Computed values

Compound  Case  Functional  Wiberg bond order from Zn to the ligand's carbonyl O  Lowest Wiberg bond order from Zn to water  Highest Wiberg bond order from Zn to water
[Zn(CH4N2O)(H2O)5]²⁺ in aqueous solution  octahedral, singlet, ligand bound by 1 carbonyl O; ligand, in any protonation state: urea  ωB97M-V/SMD//B3LYP-D4 with no outer waters  0.14  0.10  0.11